formula, symmetry, functional, stiffness matrix element C44 [GPa], isotropic Poisson ratio (VRH), empirically estimated Vickers hardness [GPa], polycrystalline P-wave velocity [km s⁻¹], "speed of sound (shear waves, polycrystal) [km s⁻¹]", Θ_D (elastic) [K]
In₂Ga₅Sb₇, #160, PBEsol, 23.79, 0.272, 3.907, 3.837, 2.148, 228.4